Calculated properties

Q: What does HSE06 give for a missing oxygen atom with 2 added hydrogen atoms near the interface of o-Hf0.5Zr0.5O2(100) on a-SiO2 (located 3.0 Å inside the orthorhombic Hf0.5Zr0.5O2 layer from interface 1) (remark: one site in one model)?
A: The net spin moment of the cell at charge 0 is 0.00 μ_B.

Q: What does HSE06 give for a (V_O + 2H) defect near the interface of HfO2 with the Si(001) substrate (depth 1.1 Å into a-HfO2 above interface 1, the upper Si(001) face) (remark: one site in one model)?
A: The net spin moment of the cell at charge +2 is 0.00 μ_B.

Q: What does HSE06 give for oxygen interstitial close to the amorphous HfO2/amorphous InGaZn4O7 interface (depth 0.3 Å in amorphous HfO2 measured from interface 2, 1 O bonds in the +2 charge state, 1 Hf + 1 In + 1 Zn bonds in the -2 charge state) (remark: one site in one model)?
A: The net spin moment of the cell at charge -2 is 0.00 μ_B, the d_min of the O atom (bond to Zn, q = -2) is 1.985 Å and the IAO-based partial atomic charge on O at total charge -2 is -0.98 e.

Q: What does HSE06 give for substitutional Y–Se vacancy complex, with Y at the Mo site, in freestanding monolayer 2H-MoSe2 (remark: the spin is unsure; may be a broken-symmetry spin state; such sites, shapes and spins missed their lab check)?
A: The total magnetic moment (spin only) in charge state +1 is 0.0 μ_B.

Task: estimate the HSE06 result for interstitial O near the interfaces of the Hf0.5Zr0.5O2/SiO2 stack on Si(001) (0.6 Å into the Si from interface 1, the upper (001) face of Si against SiO2, bonded to 2 Si at charge 0, bonded to 2 Si at charge -2) (remark: one site in one model; its rebonding leaves an atom further out short of a bond; its depth differs with its charge).
Answer: net spin moment of the cell at charge -2 0.00 μ_B, d_min of the O atom (bond to Si, q = -2) 1.598 Å and IAO-based partial atomic charge on O at total charge -2 -0.93 e

Q: What does HSE06 give for nitrogen vacancy (V_N) in the vicinity of the Si2N2O/Si(001) interface (layer: amorphous Si2N2O, distance from interface 1: 1.4 Å, bonded atoms: 3 Si) (remark: one site in one model)?
A: The net spin moment of the cell at charge +1 is 0.00 μ_B and the shortest Si–Si internuclear distance across the vacancy with defect charge q = +1 is 2.48 Å.

Task: estimate the HSE06 result for a Si vacancy near the interface of SiO2 on the (11-20) face of 4H-SiC (4-fold C-coordinated site in 4H-SiC, 6.8 Å away from interface 1) (remark: one site in one model; the defect moves or rebonds away from this site).
Answer: net spin moment of the cell at charge 0 2 μ_B, shortest C–C internuclear distance across the vacancy with defect charge q = 0 1.56 Å and Hirshfeld spin population of the most spin-polarized atom, C, charge state 0 0.48 μ_B

Task: estimate the HSE06 result for O interstitial near the m-HfO2(001)/a-SiO2 interface (located 5.2 Å inside the amorphous SiO2 layer from interface 2, coordinated by 1 O + 2 Si at charge +1 and by 2 Si at charge -2) (remark: one site in one model).
Answer: net spin moment of the cell at charge -1 1 μ_B, d_min of the O atom (bond to Si, q = -1) 1.642 Å, IAO-based partial atomic charge on O at total charge -1 -0.52 e and Hirshfeld spin population of the most spin-polarized atom, O, charge state -1 0.80 μ_B